[r2SCAN meta-GGA] LaScGe (I4/mmm, no. 139): ρ = 5.44 g/cm³, energy above the lowest-energy combination of other phases = -39 meV atom⁻¹, density of states at the Fermi level = 0.50 per eV per atom
[r2SCAN+rVV10] Cu8Mg16In7WSe32 (P1): ρ = 4.58 g/cm³, energy above the lowest-energy combination of other phases = 98 meV atom⁻¹, E_coh per atom = 3.64 eV/atom, density of states at the Fermi level = 0.03 per eV per atom
[r2SCAN meta-GGA] HoNiGe (Pnma): ρ = 9.49 g/cm³, energy above the lowest-energy combination of other phases = -42 meV atom⁻¹, density of states at the Fermi level = 0.53 per eV per atom
[r2SCAN meta-GGA] LiNi₄O₅ (C2/m, no. 12): ρ = 6.12 g/cm³, energy above the lowest-energy combination of other phases = 21 meV atom⁻¹, E_coh per atom = 4.74 eV/atom, density of states at the Fermi level = 0.48 per eV per atom
[r2SCAN+rVV10] AlGeSe₃ (R3̄, no. 148): ρ = 4.82 g/cm³, energy above the lowest-energy combination of other phases = 6 meV atom⁻¹, E_coh per atom = 3.81 eV/atom
[r2SCAN meta-GGA] Hf₁₅RhC₈N₈ (P1, no. 1): ρ = 12.78 g/cm³, energy above the lowest-energy combination of other phases = 83 meV atom⁻¹, E_coh per atom = 7.68 eV/atom, density of states at the Fermi level = 0.21 per eV per atom
[r2SCAN meta-GGA] Ba₃SrSn₂O₆ (P3̄m1, no. 164): ρ = 5.75 g/cm³, energy above the lowest-energy combination of other phases = 14 meV atom⁻¹, E_coh per atom = 5.09 eV/atom
[r2SCAN meta-GGA] PbGe₂O₆ (P4₂/mnm, no. 136): ρ = 7.69 g/cm³, energy above the lowest-energy combination of other phases = 89 meV atom⁻¹, E_coh per atom = 4.52 eV/atom